{"formula": "Ni2As", "sg": "Cmc2_1", "case": "C interstitial defect", "xc": "r²SCAN", "C binding energy (one added atom) [eV]": -2.38, "ΔV_rel(C_i) [Å³]": 12.1, "change in total magnetization of the cell upon insertion of one C atom [μ_B]": 0.00}
{"formula": "Zr3Al3C", "sg": "Fd-3m", "case": "interstitial C", "xc": "r²SCAN", "C binding energy (one added atom) [eV]": 1.50, "ΔV_rel(C_i) [Å³]": 2.7, "change in total magnetization of the cell upon insertion of one C atom [μ_B]": 0.00}
{"formula": "Fe2Pt", "sg": "I4_1/amd", "case": "C interstitial defect", "xc": "r²SCAN", "C binding energy (one added atom) [eV]": -1.15, "ΔV_rel(C_i) [Å³]": 2.9, "change in total magnetization of the cell upon insertion of one C atom [μ_B]": -1.77}
{"formula": "Fe15Ir", "sg": "Pm-3m", "case": "interstitial C", "xc": "r²SCAN", "C binding energy (one added atom) [eV]": -0.64, "ΔV_rel(C_i) [Å³]": 7.4, "change in total magnetization of the cell upon insertion of one C atom [μ_B]": -2.04}
{"formula": "Ti3GaC2", "sg": "P6_3/mmc", "case": "native C interstitial", "xc": "r²SCAN", "C binding energy (one added atom) [eV]": -1.56, "ΔV_rel(C_i) [Å³]": 4.3, "change in total magnetization of the cell upon insertion of one C atom [μ_B]": 0.00}
{"formula": "Ta3Al2N", "sg": "P4_132", "case": "C interstitial defect", "xc": "r²SCAN", "remark": "with the framework broken", "C binding energy (one added atom) [eV]": -2.69}
{"formula": "HfTi2C2", "sg": "R-3m", "case": "interstitial C", "xc": "r²SCAN", "C binding energy (one added atom) [eV]": 1.57, "ΔV_rel(C_i) [Å³]": 1.1, "change in total magnetization of the cell upon insertion of one C atom [μ_B]": 0.00}
{"formula": "Zr4InN2", "sg": "Cmcm", "case": "interstitial C", "xc": "r²SCAN", "C binding energy (one added atom) [eV]": -0.91, "ΔV_rel(C_i) [Å³]": 6.1, "change in total magnetization of the cell upon insertion of one C atom [μ_B]": 0.00}